DFT results

DFT (PBE) run on BrCs2I (space group P4/mmm, #123) finished: energy of mixing ΔE_mix (reference states: CsBr and CsI, both in space group Pm-3m) = 17.17 meV/atom